First-principles data

We ran DFT-r2SCAN on the (103) surface of Sc2ZrN3 [Immm] and found that its specific surface energy is 1.5 J m⁻².
We ran DFT-r2SCAN on the (011) surface of BaGa2Se4 [Cccm] and found that its specific surface energy is 0.3 J m⁻².
When the (011) surface of Sn(CN2)2 [Pbcn] is calculated with r²SCAN+rVV10, the specific surface energy is 0.7 J m⁻².
We ran DFT-r2SCAN on the (100) surface of TiGe2O6 [Pbcn] and found that its specific surface energy is 1.3 J m⁻².
When the (201) surface plane of triclinic (CO₂)(TeF₆) [P1̄, no. 2] is calculated with r²SCAN+rVV10, the specific surface energy is 0.1 J m⁻².
When the (11-20) surface of Mg3V2O8 [R-3m] is calculated with DFT-r2SCAN, the specific surface energy is 1.2 J m⁻².
We ran DFT-r2SCAN on the (110) cubic HfTaRu₂ surface [Fm3̄m, no. 225] and found that its specific surface energy is 2.1 J m⁻².
We ran DFT-r2SCAN on the (0001) surface of ScHf6Sn2N6 [R-3m] and found that its specific surface energy is 0.3 J m⁻².
When the (111) cadmium metagermanate perovskite surface [Pnma, no. 62] is calculated with DFT-r2SCAN, the specific surface energy is 1.1 J m⁻².
When the (100) monoclinic Cs₁₁NaMg₂Ge₁₆ surface [P2₁, no. 4] is calculated with DFT-r2SCAN (remark: perhaps lowered by a distortion), the specific surface energy is 0.2 J m⁻².
We ran DFT-r2SCAN on the (012) orthorhombic Ba₃AgCu₂S₃F₃ surface [Pmmn, no. 59] and found that its specific surface energy is 0.4 J m⁻².
We ran DFT-PBEsol on the (331) Heusler Pd₂HfSn surface and found that its specific surface energy is 1.5 J m⁻².
When the (001) surface of Mg6TiO8 [Cmcm] is calculated with DFT-r2SCAN, the specific surface energy is 1.1 J m⁻².
When the (001) surface of Au2Mo4S9 [P21] is calculated with r²SCAN+rVV10, the specific surface energy is 0.2 J m⁻².
We ran DFT-r2SCAN on the (010) triclinic Mn₁₁Fe₂Co₂₅ surface [P1̄, no. 2] and found that its specific surface energy is 2.6 J m⁻².
We ran r²SCAN+rVV10 on the (110) surface of Sc2Pt2SnTe [P-4m2] and found that its specific surface energy is 1.6 J m⁻².
When the (130) orthorhombic AsTe₅ surface [Cmmm, no. 65] is calculated with r²SCAN+rVV10, the specific surface energy is 0.3 J m⁻².
When the (100) tetragonal ScZrP₂ surface [I4₁/amd, no. 141] is calculated with DFT-r2SCAN, the specific surface energy is 0.8 J m⁻².
We ran DFT-r2SCAN on the (111) orthorhombic germania surface [Pbcn, no. 60] and found that its specific surface energy is 1.3 J m⁻².
When the (131) surface of Ag2Zr(SeO3)2F2 [Cmce] is calculated with DFT-r2SCAN, the specific surface energy is 0.4 J m⁻².
When the (011) surface of Cs6TlPb5Br18 [P-1] is calculated with r²SCAN+rVV10, the specific surface energy is 0.2 J m⁻².
When the (111) tetragonal NiPb surface [P4/nmm, no. 129] (no spin) is calculated with DFT-r2SCAN, the specific surface energy is 0.2 J m⁻².
When the (114) monoclinic PbZn₃₁Te₃₂ surface [Pm, no. 6] is calculated with r²SCAN+rVV10, the specific surface energy is 0.4 J m⁻².
We ran DFT-r2SCAN on the (100) monoclinic LaSiO₃ surface [P2₁/c, no. 14] (remark: may be polar) and found that its specific surface energy is 1.8 J m⁻².